Calculated properties

skutterudite cobalt triantimonide | DFT-PBEsol | bulk modulus: 97 GPa; vs measured: bulk modulus = 84 GPa (skutterudite)
orthorhombic MoTiH (No. 38), -1.6% (001) biaxial strain | DFT-PBEsol | volume: 11.1 Å³/atom
germanium(II) sulfide, 2D sheet, isotropic in-plane strain of +0.75% | DFT (r2SCAN) | electron affinity: 3.26 eV
HgZnSeTe (P2), -1.5% biaxial strain in the (001) plane | DFT-PBEsol | lattice constant a: 7.215 Å | lattice constant b: 4.218 Å | lattice constant c: 9.754 Å | density: 7.930 g/cm³ | mean distance to the nearest neighbour: 2.545 Å | shortest distance from Zn to its first shell of neighbours: 2.406 Å
fluorite-type CuAl₂ (No. 225), +3% (001) biaxial strain | PET-OMat-S (machine-learned potential) (remark: without LO-TO splitting) | top optical phonon: 306 cm-1
Li6CoSn2 (P-62m), on the lattice of Li6CoBi2 | DFT (LDA) | net moment: 0.13 μB/atom
ZrSi5C6 (P3m1) | DFT-PBE | density: 3.683 g/cm³ | mean distance to the nearest neighbour: 1.923 Å | lattice constant a: 3.159 Å | lattice constant c: 15.85 Å | mean distance from the Zr site to its 4 nearest neighbours: 2.133 Å
cubic KCsO (No. 216), +1.6% (111) biaxial strain | DFT (r2SCAN) | calculated smallest direct gap: 2.815 eV